First-principles data

YMnGeO5 (space group C2/c, No. 15) by HSE -> calculated minimum direct band gap 3.67 eV
Ge5Te3 (space group P21/m, No. 11) by r²SCAN+rVV10 -> calculated minimum direct band gap 0.09 eV